DFT results

| crystal | symmetry | case | functional | remark | result |
|---|---|---|---|---|---|
| TaW4Mo | P-3m1 | - | DFT (PBEsol) | - | density of electronic states g(E) within roughly 0.2 eV on either side of the Fermi level 0.385 states/eV per atom; isotropic shear modulus μ (Hill approximation) 137.6 GPa; E_Hill 357.6 GPa; elastic constant C11 474.5 GPa; elastic constant C12 204.6 GPa; elastic constant C13 211.9 GPa |
| SnPt2Sr2 | Immm, orthorhombic | - | WC | - | density of electronic states g(E) within roughly 0.2 eV on either side of the Fermi level 0.540 states/eV per atom |
| orthorhombic NiGe | Pnma | -3% biaxial strain in the (001) plane | HSE06 hybrid DFT | - | density of electronic states g(E) within roughly 0.2 eV on either side of the Fermi level 0.224 states/eV per atom; mean in-plane normal stress in the tension-positive convention -8.857 GPa |
| ordered Mg3In0.5Al0.5 | P4/mmm, tetragonal | - | mBEEF | doubtful: the k-mesh, or the interpolation on it, may be too coarse | density of electronic states g(E) within roughly 0.2 eV on either side of the Fermi level 0.373 states/eV per atom |
| ordered YTe0.5Se0.5 | R3m, rhombohedral | - | r²SCAN+SOC | - | density of electronic states g(E) within roughly 0.2 eV on either side of the Fermi level 0.182 states/eV per atom |
| PtIrPr | Imma, orthorhombic | -3% uniaxial strain along [100] | MVS | - | density of electronic states g(E) within roughly 0.2 eV on either side of the Fermi level 0.908 states/eV per atom; DOS spin polarization near EF 38.19 %; largest atomic spin magnetic moment 2.014 μB |
| Al2Ir | C2/m | on the lattice of Al2Cu | r2SCAN meta-GGA | - | density of electronic states g(E) within roughly 0.2 eV on either side of the Fermi level 0.346 states/eV per atom; Drude plasma energy ħω_p averaged over directions 4.902 eV; product of resistivity and electron mean free path, averaged over directions 13.52 10⁻¹⁶ Ω m² |
| SnIrSe4 | C2/m, monoclinic | +1.6% biaxial strain in the (100) plane | r²SCAN+D3(BJ) | - | density of electronic states g(E) within roughly 0.2 eV on either side of the Fermi level 0.629 states/eV per atom; strain energy 5.664 meV/atom; mean in-plane normal stress in the tension-positive convention 2.442 GPa |
| L21 AlRu2Ti | - | - | HSE06 hybrid DFT | - | density of electronic states g(E) within roughly 0.2 eV on either side of the Fermi level 0.695 states/eV per atom; average vF 4.083 10⁵ m/s |
| CaCuPtSi2 | I-4m2 | +1.2% biaxial strain in the (001) plane | rVV10 | - | density of electronic states g(E) within roughly 0.2 eV on either side of the Fermi level 0.451 states/eV per atom; strain energy 1.987 meV/atom; mean in-plane normal stress in the tension-positive convention 1.566 GPa |
| GaCo2Ti | Fm-3m, cubic | +3% biaxial strain in the (001) plane | r2SCAN meta-GGA | - | density of electronic states g(E) within roughly 0.2 eV on either side of the Fermi level 0.389 states/eV per atom; average vF 3.475 10⁵ m/s; DOS spin polarization near EF 73.91 %; largest atomic spin magnetic moment 0.837 μB; strain energy 19.20 meV/atom; mean in-plane normal stress in the tension-positive convention 8.098 GPa |
| CrMgH6 | R-3, rhombohedral | - | MS-PBEl | - | density of electronic states g(E) within roughly 0.2 eV on either side of the Fermi level 0.100 states/eV per atom; DOS spin polarization near EF 32.47 %; largest atomic spin magnetic moment 2.619 μB |